DFT results

transition-state theory on HSE06-D3(BJ)//r2SCAN+rVV10 (no better than guessing on published processes) gives the initial uptake of tricarbonyl(trimethylenemethane)ruthenium after the inhibitor butylphosphonic acid (100 Pa; a layer with a one-molecule gap in each cell wherever it stays) on a-WO3 vs. a-SiO2 substrate pair (the former modeling W native oxide with 4.1 OH/nm², the latter with 4.1 OH/nm²) (precursor supplied at 10 Pa) (remark: r2SCAN+rVV10 missed its lab check on sticking probabilities; first steps on ideal surfaces, not a film's selectivity; one patch of a glass that a learned potential made; the limits are for a further step that takes 1 s or no time; the reference surface relaxed to a lower form; the slab has a lower form; this approach missed its lab check on selectivity; uptake on SiO2 may be too high; uptake on oxidised W is rough) a lower bound of log10 of the oxidized-W-to-SiO2 uptake-rate ratio at 250 °C of 10.3, a lower bound of log10 of the oxidized-W-to-SiO2 uptake-rate ratio at 350 °C of 6.7, a log10(rox-W/r_SiO2) upper bound (250 °C) of 12.1 and a log10(rox-W/r_SiO2) upper bound (350 °C) of 10.3.